## reaction Cu(Cp)* + O* → Cu* + cyclo[CH(O)CHCHCHCH]* on Cu(111)
r²SCAN+rVV10//rev-vdW-DF2 results
remark: this method puts whole depositions too far uphill
reaction energy (each species adsorbed separately): 0.94 eV

## OSG (SiCOH) with two methyl groups per three Si atoms (modeled as Si27C18O45H54), reaction Si-O + CH3OH → Si-OCH3 + H-O of one molecule with one Si-O bond, a single typical 1.62 Å bond between the attacked Si (bound to 4 O) and the leaving O (bound to 2 Si, bond angle 145°)
rev-vdW-DF2 on r²SCAN+rVV10 geometries results
remark: the same calculation in r2SCAN+rVV10 missed its lab check on reaction energies; the glass is a bond-switching model
reaction energy (from the free gas and the empty glass, negative if favourable): 0.10 eV

## dissociation of adsorbed SiH2Cl2 into adsorbed SiH2Cl and Cl on Mo(321)
optB88-vdW//rev-vdW-DF2 results
remark: not checked against measurements
reaction energy (each species adsorbed separately): -3.27 eV

## CCCCC(a) → CCCC(a) + C(a), NbSi2(10-12), Si termination
rev-vdW-DF2 results
remark: not checked against measurements
reaction energy (each species adsorbed separately): -0.47 eV

## wurtzite CoO(0001) with 5.7 bridging OH per nm² (a model of cobalt's native oxide), carrying the product of MoCl5 → MoCl4* + Cl*, reaction MoCl4* + H2 → MoHCl3* + HCl, 1.40 nm² supercell
optB88-vdW//r²SCAN+rVV10 results
remark: not checked against measurements; other bonds change too; the precursor's own reaction is doubtful; this method nearly closes the oxide's gap
reaction energy (from the separated reactants to the adsorbed products): 0.48 eV
reaction energy (from the separated reactants to the separated products): 1.41 eV
desorption energy of the gaseous product: 0.93 eV

## CH3C* -> CH3* + C* at the Si-terminated tetragonal MoSi2 (112) surface
r²SCAN+rVV10//rev-vdW-DF2 results
remark: not checked against measurements; the surface itself rearranges
reaction energy (each species adsorbed separately): 0.50 eV

## Si(111) with one Cl bonded to every outermost Si atom, etch step Cl(g) → Cl (on the site's own Si), with the surface's Si-Si and Si-Si (the named bond) parted (the first reaction of Cl• near the Si-Si back bond of (*Si)2SiCl2; once the site has reacted with 1 Cl2), 1.15 nm² surface cell
r²SCAN+rVV10 results
remark: not checked against measurements; an adsorbed atom starts beneath the surface; includes the strain of a crowded layer; its electronic state is in doubt; without the halogen atom's spin-orbit coupling
reaction energy (from the separated reactants to the product): -2.64 eV

## CH3N(a) → CH3(a) + N(a) on CoSi(100)-Co/Si
rev-vdW-DF2 results
remark: not checked against measurements
reaction energy (each species adsorbed separately): 0.36 eV